Computed values

LDA on rescaled PBEsol geometries predicts that the B step edge (close-packed, triangular microfacet) on the (111) face of cubic Ni (Fm-3m, #225) (non-reconstructed (553) vicinal slab, 1 ML step height, 9.2 Å terrace width) (remark: such dipoles came out smaller than the few measured ones) has a step dipole moment per period (positive if it lowers the work function) of 0.160 D.

PBEsol gives the A step (close-packed, with a square microfacet) on the Ti-ended (111) surface of TiN (Fm-3m) (unreconstructed, one layer high, from the vicinal (112) surface with terraces 6.9 Å wide, second lowest-energy edge termination in PBEsol at midway chemical potentials, whose least coordinated atom is Ti with 3 neighbours, with 0.33 more N atoms per period than the crystal and its terraces would have) (remark: such dipoles came out smaller than the few measured ones) a step dipole moment per period (positive if it lowers the work function) of 0.445 D.